3C-SiC (space group #216), fluorine incorporated on the carbon sublattice, net spin moment: 1 μB for charge +2, 0 μB for charge +1 / r²SCAN (remark: such energies were too low in their lab check) / vertical emission energy if radiative (electron capture at charge +2): 0.51 eV / vertical photoionization energy (hole release from charge +2): 1.22 eV
HfZrO4 (space group #7), tantalum incorporated on the hafnium sublattice, net spin moment: 0 μB for charge +1, 1 μB for charge 0 / r²SCAN (remark: the host also self-traps holes; such energies were too low in their lab check) / vertical emission energy if radiative (hole capture at charge 0): 3.13 eV
monoclinic ZrO2, copper incorporated on the zirconium sublattice, net spin moment: 0 μB for charge -1, 1 μB for charge -2 / DD-r2SCAN (remark: the spin is unsure; such values missed their lab check) / vertical emission energy if radiative (electron capture at charge -1): 3.15 eV / vertical photoionization energy (electron release from charge -2): 5.47 eV
AlN, arsenic incorporated on the aluminum sublattice, net spin moment: 1 μB for charge +1, 0 μB for charge 0 / HSE (remark: one charge is never the lowest (negative U); such energies were too low in their lab check) / vertical emission energy if radiative (electron capture at charge +1): 1.23 eV / vertical photoionization energy (electron release from charge 0): 4.10 eV / vertical emission energy if radiative (hole capture at charge 0): 1.49 eV / vertical photoionization energy (hole release from charge +1): 4.36 eV
C (space group Fd-3m), Na on C's site, net spin 2 μB at charge +1 and 3 μB at charge 0, in a metastable form at charge +1 / r²SCAN (remark: may be a broken-symmetry spin state; such energies were too low in their lab check) / vertical emission energy if radiative (electron capture at charge +1): 3.33 eV / vertical photoionization energy (electron release from charge 0): 3.44 eV / vertical emission energy if radiative (hole capture at charge 0): 0.92 eV / vertical photoionization energy (hole release from charge +1): 1.02 eV
β-Si3N4, carbon incorporated on the silicon sublattice paired with a nitrogen vacancy, 3-fold Si-coordinated N site, mean distance 1.73 Å, total magnetic moment 0 μB for q = +3 and 1 μB for q = +2 / r²SCAN (remark: one charge is never the lowest (negative U); such energies were too low in their lab check) / vertical emission energy if radiative (electron capture at charge +3): 2.59 eV / vertical photoionization energy (hole release from charge +3): 2.40 eV
MgO, tin incorporated on the magnesium sublattice, net spin moment: 0 μB for charge +2, 1 μB for charge +1 / HISS (remark: one charge is never the lowest (negative U); such values missed their lab check) / vertical emission energy if radiative (electron capture at charge +2): 0.56 eV / vertical photoionization energy (electron release from charge +1): 4.09 eV / vertical emission energy if radiative (hole capture at charge +1): 3.72 eV / vertical photoionization energy (hole release from charge +2): 7.25 eV
InP, copper incorporated on the indium sublattice, net spin moment: 1 μB for charge -1, 0 μB for charge -2 / HISS (remark: such values missed their lab check) / vertical emission energy if radiative (electron capture at charge -1): 0.81 eV / vertical photoionization energy (electron release from charge -2): 1.09 eV / vertical emission energy if radiative (hole capture at charge -2): 0.64 eV / vertical photoionization energy (hole release from charge -1): 0.92 eV
InGaZnO4 (space group #10), aluminum incorporated on the zinc sublattice paired with a gallium vacancy, ordered cation arrangement, net magnetization 1 μB (q = +1), 0 μB (q = 0) / HISS (remark: one charge is never the lowest (negative U); such values missed their lab check) / vertical emission energy if radiative (electron capture at charge +1): 0.20 eV / vertical photoionization energy (electron release from charge 0): 3.44 eV / vertical emission energy if radiative (hole capture at charge 0): 0.60 eV / vertical photoionization energy (hole release from charge +1): 3.85 eV
Si, gold on a lattice site paired with manganese in an interstitial position, net spin moment: 4 μB for charge 0, 5 μB for charge -1 / r²SCAN (remark: such energies were too low in their lab check) / vertical emission energy if radiative (electron capture at charge 0): 0.05 eV / vertical photoionization energy (electron release from charge -1): 0.18 eV / vertical emission energy if radiative (hole capture at charge -1): 0.59 eV / vertical photoionization energy (hole release from charge 0): 0.72 eV
GaN, silicon incorporated on the gallium sublattice paired with a gallium vacancy, net spin moment: 1 μB for charge -1, 0 μB for charge -2 / r²SCAN (remark: such energies were too low in their lab check) / vertical emission energy if radiative (electron capture at charge -1): 0.47 eV / vertical photoionization energy (electron release from charge -2): 1.32 eV / vertical emission energy if radiative (hole capture at charge -2): 1.04 eV / vertical photoionization energy (hole release from charge -1): 1.90 eV
GaP, hydrogen in an interstitial position, total spin moment of 0 μB in the +1 charge state and 1 μB in the 0 charge state, with a metastable structure in the 0 charge state / DD-r2SCAN (remark: one charge is never the lowest (negative U); such values missed their lab check) / vertical emission energy if radiative (electron capture at charge +1): 0.43 eV / vertical photoionization energy (electron release from charge 0): 1.02 eV / vertical emission energy if radiative (hole capture at charge 0): 1.34 eV / vertical photoionization energy (hole release from charge +1): 1.92 eV